Calculated properties

DD-PBE0 on HSE06 geometries gives Au on Si's site in 3C-SiC in F-43m (3C polytype, charge 0, spin 3/2, about Td symmetry, nucleus: Si with 4 C at 1.89 Å, 5.34 Å from the atom with the most spin, mean of 12 alike) a net spin on the atom (in its Voronoi cell) of 0.000 electrons.

r2SCAN+rVV10 predicts that tetragonal (P42/nmc) Hf0.5Zr0.5O2 with Zn on 3.12% of the cation sites and compensating vacancies on 1.56% of the O sites (clamped to the polar phase's (111) plane at +2% biaxial strain, in its own lowest orientation, one quasi-random Zr16Hf15ZnO63 cell) (remark: not checked against measurements; the tetragonal cell is distorted, and is tetragonal only on average) has a shortest edge of the pseudocubic cell of 5.087 Å, a middle edge of the pseudocubic cell of 5.099 Å and a longest edge of the pseudocubic cell of 5.221 Å.

transition-state theory on r2SCAN+rVV10 predicts that the reaction Y-O + H2 → Y-H + H-O of one molecule with one Y-O bond in amorphous phase of Y₂O₃ (bond length 2.28 Å, site chosen for a low product, attacked atom Y (6 O), leaving atom O (4 Y, at 89°, 100° and 134° to the bond)) (remark: not checked against measurements; a learned potential made the glass; other bonds change too; the attacked bond doesn't fully break; no tunnelling or back reaction) has a log10 of the prefactor in s⁻¹ (including the zero-point term, 25 °C) of 13.6, a log10 of the prefactor in s⁻¹ (including the zero-point term, 400 °C) of 13.0 and a log10 of the prefactor in s⁻¹ (including the zero-point term, 900 °C) of 12.7.

optB88-vdW//rev-vdW-DF2 predicts that the reaction Ni(tmeda)* → Ni* + tmeda* on Si-terminated NiSi2(111) precovered with 5.2 Cl per nm² (1.15 nm² cell, tmeda: tetramethylethylenediamine) (remark: this method puts whole depositions too far uphill) has a reaction energy (each species adsorbed separately) of 0.13 eV.

DFT-HSE06 predicts that a substitutional C impurity at the N site next to a substitutional Mg impurity at the Si site (C_N–Mg_Si) in beta-Si₃N₄ (energetically preferred configuration in each charge state) (remark: the supercell may bias an open shell's anisotropy; not checked against measurements) has a transition level above the valence band top at a hydrostatic volume change of -1.5% (0/-1) of 1.595 eV, a transition level above the valence band top at a hydrostatic volume change of +1.5% (0/-1) of 1.589 eV, a transition level above the valence band top at -2% biaxial strain in the (001) plane (0/-1) of 1.610 eV, a transition level above the valence band top at +2% biaxial strain in the (001) plane (0/-1) of 1.603 eV, a transition level above the valence band top at -1% strain under uniaxial stress along [100] in the most favourable orientation (0/-1) of 1.607 eV and a transition level above the valence band top at +1% strain under uniaxial stress along [100] in the most favourable orientation (0/-1) of 1.598 eV.

DFT-HSE06 predicts that As on O's site in rutile GeO2 in P42/mnm (with the pure elements as reservoirs) (remark: not checked against measurements) has a formation energy with Fermi level at valence band top (charge +3) of 1.09 eV, a formation energy with Fermi level at valence band top (charge +1) of 6.27 eV, a formation energy with Fermi level at valence band top (charge 0) of 8.94 eV and a formation energy with Fermi level at valence band top (charge -1) of 12.42 eV.

DFT-r2SCAN gives an O atom (of a hydroxyl; neighbours In at 2.10 Å (which has 6 O), Zn at 2.11 Å (4 O), Zn at 2.43 Å (5 O); H at 0.968 Å; 0.97 Å from the defect) at interstitial H (charge +1; as a hydroxyl; nearest metals Zn at 2.5 Å, In at 2.6 Å, Zn at 2.6 Å, Zn at 2.6 Å and In at 3.0 Å) in a-In-Zn-O (cation ratio In:Zn = 1:2) (remark: such values missed their lab check; a learned potential made the glass; includes a lasting rearrangement of the glass) a quadrupole coupling C_Q of ¹⁷O of -6.52 MHz and a field-gradient asymmetry η of 0.43.

DFT-PBEsol gives Co in P6₃/mmc (sheared along [21̄1̄0] on (0001), cell otherwise free to relax) (remark: not checked against measurements; in PBEsol an instability sets in before the peak) an engineering shear strain at the peak stress of 14.9 %.

DFT-PBEsol predicts that randomly placed Si vacancies in VSi2 in P6222 (5.8 per 100 lattice sites, or 9% of the Si sites, begun with parallel moments) has a density of 4.60 g/cm³ and a volume change from the perfect crystal with as many sites (uncertain by 0.5 points or more) of -1.3 %.

rev-vdW-DF2 predicts that the CH₃OH adsorbate on a Mo/Si-terminated (110) slab of tetragonal MoSi₂ has a zero-point energy change on adsorption of 0.06 eV, a net Bader charge on the adsorbate of 0.00 e, a work function change on adsorption (one adsorbate per 1.25 nm²) of -0.59 eV and a highest harmonic wavenumber of the adsorbate of 3574 cm-1.

RPBE at r2SCAN's lattice predicts that a substitutional O impurity at the As site next to a substitutional Si impurity at the As site (O_As–Si_As) in ZB GaAs (charge 0, Cs symmetry, local vibrational mode: the 3rd highest of 6) has a harmonic wavenumber (64-site cell, one k-point) of 380 cm-1.

r2SCAN ΔSCF on r2SCAN+rVV10 geometries gives a C atom (in C9H23HfN3; bonded to 3 H and N; C-N 1.45 Å; one of 2 alike) of the adsorbed product of the step O-Hf(NEtMe)3* + H → O-Hf(NEtMe)2(NMeCHMe)* + H2 (earlier: Hf(NEtMe)4 binds at O-H and loses NEtMe as HNEtMe) on OH-terminated α-cristobalite SiO₂(101) bearing 4.9 single Si–OH groups per square nanometer (areal coverage of 0.61 per square nanometer) (remark: not checked against measurements; the product may have lower forms) a core-level C 1s binding-energy shift (relative to C bonded to 3 H and N in gaseous Hf(NEtMe)4, a mean over 4 such atoms) of -0.20 eV, an initial-state part of the C 1s shift (relative to C bonded to 3 H and N in gaseous Hf(NEtMe)4, a mean over 4 such atoms) of 0.24 eV and a final-state (screening) part of the C 1s shift (relative to C bonded to 3 H and N in gaseous Hf(NEtMe)4, a mean over 4 such atoms) of -0.44 eV.

r2SCAN+rVV10 predicts that the band of the Mo-O stretch of O bonded to Mo (one mode per cell) at the reacting site after the step Si-H* + MoOCl4 → Si-MoOCl3* + HCl on H/Si(100)-(2×1) at 1 ML coverage (one H on each dimerized Si) (A_cell = 1.2 nm²) (remark: the product may have lower forms) has a mean length of the stretching bonds of 1.666 Å and a Cartesian force constant between the bond's two atoms (along the bond) of 51.8 eV/Å².

RPBE gives a single Pt adatom on Nb(110) (remark: the same calculation in r2SCAN+rVV10 missed its lab check on barriers) a hopping diffusion barrier in the easiest direction of 0.523 eV.

optB86b-vdW on r2SCAN geometries gives Sb migration by the interstitial mechanism in Mo2C in Pbcn (axes a < c < b) (remark: not checked against measurements) a migration barrier (along [001]) of 0.88 eV, a migration barrier (in all three dimensions) of 2.24 eV and a solution energy at the highest saddle (against bulk Sb) of 8.12 eV.

RPBE//rev-vdW-DF2 gives the reaction CH3OH* → CH3* + OH* on Ru(10-15) precovered with 1.2 dmpd per nm² (1.69 nm² cell, dmpd: 2,4-dimethylpentadienyl) an activation barrier from the adsorbed reactant of 1.54 eV, a reverse activation barrier from the separately adsorbed products of 2.76 eV and an energy of the transition state relative to the gas-phase reactant of 1.22 eV.

transition-state theory on r2SCAN+rVV10 predicts that a single Ag adatom on Cu(110) under 3% of biaxial tension (remark: not checked against measurements) has a rate per path of hopping in the second easiest direction (25 °C) of 7.3e-06 s⁻¹, a rate per path of hopping in the second easiest direction (100 °C) of 0.024 s⁻¹, a rate per path of hopping in the second easiest direction (250 °C) of 240 s⁻¹ and a rate per path of hopping in the second easiest direction (400 °C) of 41000 s⁻¹.

rev-vdW-DF2//r2SCAN+rVV10 gives the etch reaction TiO2(s) + 4 CH3SH(g) → Ti(SCH3)4(g) + 2 H2O(g) of solid TiO₂ in P42/mnm (remark: only r2SCAN+rVV10 has a lab check's verdict) an overall reaction energy per atom removed of 2.15 eV.

PBEsol ΔSCF on r2SCAN geometries predicts that H in an interstitial position next to H in an interstitial position (Hᵢ–Hᵢ) in zinc-blende AlAs (charge 0, atom: Al with 4 As at 2.45 to 2.49 Å, 2.3 Å from the defect) (remark: such values missed their lab check, which had only other elements; one k-point can split like atoms by about 0.3 eV) has a core-level Al 2p binding-energy shift (relative to the perfect crystal) of 0.04 eV.

rev-vdW-DF2 predicts that CH2OH adsorbed on Ir(211) precovered with 1.8 CH2CHCH2 per nm² (1.09 nm² cell) (remark: this method missed its lab check on clean surfaces; an adsorbed state may be short-lived) has a change in adsorption energy from the clean surface (positive if weaker) of 0.17 eV.

RPBE//rev-vdW-DF2 gives the reaction TiF4(g) + N2H4(g) → TiN(s) + 1/2 N2(g) + 4 HF(g) (remark: this method missed its lab check, putting depositions too far uphill) an electronic reaction energy of 2.25 eV, a reaction free energy with each gas at 1 bar (200 °C) of 0.56 eV, a reaction free energy with each gas at 1 bar (300 °C) of 0.25 eV and a reaction free energy with each gas at 1 bar (400 °C) of -0.06 eV.

DD-PBE0 on HSE06 geometries gives a substitutional Sn impurity at the Hf site next to a substitutional W impurity at the Hf site (Sn_Hf–W_Hf) in monoclinic HfO₂ in P2₁/c (charge state -2, total spin 1, approximate point group C1) a net spin on all the Hf atoms of 0.07 electrons, a net spin on all the O atoms of 0.45 electrons, a net spin on all the Sn atoms of 0.00 electrons and a net spin on all the W atoms of 1.48 electrons.

rev-vdW-DF2 gives Ti(N(CH3)2)2Cl2 adsorbed on Al-terminated γ-TiAl(110) precovered with 6.6 H per nm² (1.37 nm² cell) (remark: the layer rearranges into a lower form than its reference) a shortest bond from adsorbate Ti to surface Al of 2.81 Å, a shortest bond from adsorbate Ti to surface Ti of 2.90 Å, a shortest bond from adsorbate N to surface Al of 1.96 Å, a shortest bond from adsorbate Cl to surface Al of 2.40 Å, a longest Ti-N bond length within the adsorbate of 2.26 Å and a C-N bond length within the adsorbate of 1.48 Å.

DFT-r2SCAN gives an O atom (bonded to 2 In and 1 Ga; to 1 In and 2 Ga without the defect; 2.80 Å from the defect) at an O vacancy holding one H (charge +1; as H on metal; the missing O was bonded to 1 In and 2 Ga; nearest metals Ga at 1.6 Å, In at 2.3 Å, Ga at 2.7 Å, Ga at 2.9 Å and Ga at 3.2 Å) in a-In-Ga-O (cation ratio In:Ga = 1:5) (remark: such values missed their lab check; a learned potential made the glass; includes a lasting rearrangement of the glass) a quadrupole coupling C_Q of ¹⁷O of 4.67 MHz and a field-gradient asymmetry η of 0.24.

harmonic transition-state theory on r2SCAN+rVV10//rev-vdW-DF2 gives the elementary step MoO₂F₂* → MoOF₂* + O* on Si-covered Mo(110) with 10.7 preadsorbed Si atoms per nm² (lateral cell area: 1.12 nm²) (remark: the same calculation in rev-vdW-DF2 missed its lab check on clean surfaces' barriers; the surface itself rearranges; an adsorbed state may be short-lived; the barrier may be too high, as the path starts above the reactants' lowest state; may be too fast, as any rise to the separated fragments isn't counted) a log10 of the forward rate constant in s⁻¹ (200 °C) of 0.2, a log10 of the forward rate constant in s⁻¹ (300 °C) of 2.5 and a log10 of the forward rate constant in s⁻¹ (400 °C) of 4.1.

DFT-r2SCAN predicts that an O atom (bonded to 4 Zn; 3.47 Å from the defect) at an O vacancy (charge +2; the missing O was bonded to 2 In and 1 Zn; nearest metals Zn at 2.3 Å, In at 2.3 Å, In at 2.8 Å, In at 3.1 Å and In at 3.2 Å) in amorphous In-Ga-Zn oxide (In:Ga:Zn = 2:1:3) (remark: not checked against measurements; a learned potential made the glass; without the cell's charged background, about 0.2 eV higher per unit of positive charge; with the core hole its sign may differ) has an initial-state O 1s binding-energy shift (relative to its element's mean in the defect-free film) of -0.59 eV and an initial-state O 1s binding-energy shift (relative to the same atom without the defect) of -0.08 eV.

r2SCAN with HSE06 band edges predicts that a substitutional Bi impurity at the C site (Bi_C) in B₄C in Cm (substitutional site 2a, coordination number 6 with B ligands, mean bond length at the site 1.74 Å) (remark: this method missed its lab check) has a highest stable charge of 1 e and a lowest stable charge of -1 e.

DFT-r2SCAN gives a Ga atom (with a share of the trapped electrons; neighbours O at 1.85, 1.87 and 1.89 Å; nearest metal In at 2.79 Å; 1.69 Å from the defect) at an O vacancy (charge 0; the missing O was bonded to 2 In and 1 Ga; nearest metals In at 1.6 Å, Ga at 1.7 Å, In at 2.6 Å, In at 3.3 Å and In at 3.6 Å) in a-In-Ga-O (cation ratio In:Ga = 2:1) (remark: such values missed their lab check; a learned potential made the glass; the sign means little, as η is near 1) a quadrupole coupling C_Q of ⁷¹Ga of 10.2 MHz and a field-gradient asymmetry η of 0.77.

r2SCAN-D4//ωB97X-D3(BJ) gives gaseous CoCp(SMe2) (name: (cyclopentadienyl)(dimethyl sulfide)cobalt) (remark: not checked against measurements) a vertical ionization energy of 6.04 eV and an adiabatic ionization energy of 5.99 eV.

rev-vdW-DF2//r2SCAN+rVV10 predicts that the removal of one surface atom as GeCl(g) on H-terminated Ge(110) surface, one H atop each top Ge atom, after Cl substitution of 0.7 H nm⁻² (A = 1.36 nm² per surface cell) (remark: not checked against measurements; an upper bound) has a removal energy (at the easiest site found, with any ligands taken from the surface) of 3.89 eV.

DFT-PBEsol predicts that an isolated O adatom on the bare InAs(110) surface (remark: not checked against measurements) has an adsorption energy from the free atom (negative if bound) of -4.689 eV.

r2SCAN on HSE06 geometries predicts that a substitutional W impurity at the In site next to Zn on the Ga site (W_In–Zn_Ga) in InGaZnO₄ in P2/m (Ga and Zn ordered in rows, charge 0, spin 1, on the In site with 6 O at a mean 2.19 Å, about Cs symmetry, nucleus: In with 6 O at 2.14 to 2.24 Å, 3.34 Å from the atom with the most spin, mean of 2 alike) (remark: sensitive to the k-mesh) has a quadrupole coupling eQVzz/h of ¹¹⁵In of 146 MHz and a net spin on the atom (in its Voronoi cell) of 0.021 electrons.